Within r2SCAN+rVV10, HfSBr (space group Pmmn) is found to have a density of 6.84 g/cm³, an energy above competing phases of 23 meV/atom, a cohesive energy of 5.42 eV/atom and a states at Fermi level of 0.33 per eV per atom. Within r²SCAN, Sr2OsO3 (space group Immm) is found to have a density of 7.55 g/cm³, an energy above competing phases of 217 meV/atom, a cohesive energy of 5.48 eV/atom and a states at Fermi level of 0.10 per eV per atom. double perovskite Sr2LuBiO6 was studied in r²SCAN, where its density equals 7.50 g/cm³, its energy above competing phases equals -55 meV/atom and its cohesive energy equals 5.40 eV/atom. orthorhombic calcium hafnate was studied in r2SCAN+rVV10, where its density equals 7.03 g/cm³, its energy above competing phases equals -38 meV/atom and its cohesive energy equals 7.20 eV/atom. molybdenum diboride (space group P63/mmc) was studied in r2SCAN+rVV10, where its density equals 6.86 g/cm³, its energy above competing phases equals 108 meV/atom, its cohesive energy equals 6.55 eV/atom and its states at Fermi level equals 0.17 per eV per atom. Measurements on MoB2 (phase not stated) find a density of 7.988 g/cm³ (X-ray density) and a cohesive energy of 446.1 kcal/mol, or 6.448 eV per atom (derived from formation enthalpy at 298 K). Y2ZnSi (space group P21/m) was studied in r²SCAN, where its density equals 4.92 g/cm³, its energy above competing phases equals 15 meV/atom, its cohesive energy equals 4.26 eV/atom and its states at Fermi level equals 0.62 per eV per atom. Ba2LaSbO6 (space group R-3) was studied in r²SCAN, where its density equals 6.49 g/cm³, its energy above competing phases equals -77 meV/atom and its cohesive energy equals 5.62 eV/atom. Within r2SCAN+rVV10, A-type dysprosium oxide is found to have a density of 9.31 g/cm³ and an energy above competing phases of 27 meV/atom. In the lab, Dy2O3 (Ia-3) shows a density of 8300 kg/m³. Within rev-vdW-DF2, Ba3GaN (space group Imma) (no spin) is found to have a density of 5.11 g/cm³ and a states at Fermi level of 1.274 per eV per atom. Within r²SCAN, ScTiN2 (space group R-3m) is found to have a density of 4.88 g/cm³, an energy above competing phases of -1 meV/atom and a cohesive energy of 6.63 eV/atom. SmIO5 (space group C2/c) was studied in HSE06, where its density equals 5.95 g/cm³ and its energy above competing phases equals 57 meV/atom. Within r²SCAN, BaSrNb2O6 (space group P4/mmm) is found to have a density of 6.25 g/cm³, an energy above competing phases of 1 meV/atom, a cohesive energy of 6.48 eV/atom and a states at Fermi level of 0.25 per eV per atom. Within r2SCAN+rVV10, Rb6AlSb3 (space group P21/m) is found to have a density of 3.79 g/cm³, an energy above competing phases of -37 meV/atom and a cohesive energy of 2.28 eV/atom. ZnSnSb2 (space group I-42d) was studied in r²SCAN, where its density equals 5.62 g/cm³, its energy above competing phases equals -38 meV/atom and its cohesive energy equals 2.55 eV/atom. Measurements on it find a density of 5.752 g/cm³ (chalcopyrite, X-ray). ZrBi (space group Cmcm) was studied in vdW-DF-cx, where its density equals 10.12 g/cm³, its energy above competing phases equals 13 meV/atom and its states at Fermi level equals 0.62 per eV per atom. Within r2SCAN+rVV10, Ag2SnSe2S (space group Cmc21) is found to have a density of 5.57 g/cm³, an energy above competing phases of 38 meV/atom and a cohesive energy of 3.29 eV/atom. Within r²SCAN, Cu8Al (space group I4/mmm) is found to have a density of 8.43 g/cm³, an energy above competing phases of 6 meV/atom, a cohesive energy of 3.95 eV/atom and a states at Fermi level of 0.30 per eV per atom. Within r²SCAN, FeZn (space group P4/mmm) is found to have a density of 8.04 g/cm³, an energy above competing phases of 10 meV/atom, a cohesive energy of 3.08 eV/atom and a states at Fermi level of 0.40 per eV per atom. Within r²SCAN, La5Sn2Bi2 (space group Cmce) is found to have a density of 7.23 g/cm³, an energy above competing phases of 2 meV/atom, a cohesive energy of 4.48 eV/atom and a states at Fermi level of 0.70 per eV per atom. Within r2SCAN+rVV10, LaRhGa4 (space group Pmma) is found to have a density of 7.72 g/cm³, an energy above competing phases of 65 meV/atom, a cohesive energy of 4.38 eV/atom and a states at Fermi level of 0.26 per eV per atom. Within r²SCAN, YRuO4 (space group P21/c) is found to have a density of 5.88 g/cm³, an energy above competing phases of -33 meV/atom and a cohesive energy of 5.93 eV/atom. In5SnSb3Te (space group P1) was studied in r2SCAN+rVV10, where its density equals 5.59 g/cm³, its energy above competing phases equals 11 meV/atom and its cohesive energy equals 2.94 eV/atom. CuGa3P2Se2 (space group P-4m2) was studied in r²SCAN, where its density equals 4.87 g/cm³, its energy above competing phases equals 8 meV/atom and its cohesive energy equals 3.57 eV/atom. Within r²SCAN, SrAs2O6 (space group P-31m) is found to have a density of 4.93 g/cm³, an energy above competing phases of -93 meV/atom and a cohesive energy of 4.66 eV/atom. Within r²SCAN, Cr3B4 (space group Immm) is found to have a density of 5.77 g/cm³, an energy above competing phases of 11 meV/atom, a cohesive energy of 5.41 eV/atom and a states at Fermi level of 0.44 per eV per atom. Experiment gives Cr3B4 (Immm) a density of 5.8 g/cm³ (D7b, orthorhombic, calculated from the unit cell). Within r2SCAN+rVV10, In4As3Te (space group I-42m) is found to have a density of 5.43 g/cm³, an energy above competing phases of 109 meV/atom, a cohesive energy of 3.06 eV/atom and a states at Fermi level of 0.30 per eV per atom. Sb2Se2S (space group R-3m) was studied in r2SCAN+D4, where its density equals 5.46 g/cm³ and its energy above competing phases equals 25 meV/atom. Hf3Ti7Ga3Sb3 (space group P-62m) was studied in r²SCAN, where its density equals 8.17 g/cm³, its energy above competing phases equals 45 meV/atom, its cohesive energy equals 4.81 eV/atom and its states at Fermi level equals 0.52 per eV per atom. Within r²SCAN, Th2IrAu (space group R-3m) is found to have a density of 13.22 g/cm³, an energy above competing phases of 33 meV/atom, a cohesive energy of 6.51 eV/atom and a states at Fermi level of 0.69 per eV per atom. Within r²SCAN, Ho5NiPb3 (space group P63/mcm) is found to have a density of 10.57 g/cm³, an energy above competing phases of 13 meV/atom and a states at Fermi level of 0.73 per eV per atom. Within r2SCAN+rVV10, Mo2TeSe3 (space group P3m1) is found to have a density of 7.06 g/cm³, an energy above competing phases of 21 meV/atom and a cohesive energy of 4.39 eV/atom. Within r²SCAN, Cu3AlSe4 (space group I-42m) is found to have a density of 5.28 g/cm³, an energy above competing phases of 3 meV/atom, a cohesive energy of 3.65 eV/atom and a states at Fermi level of 0.76 per eV per atom.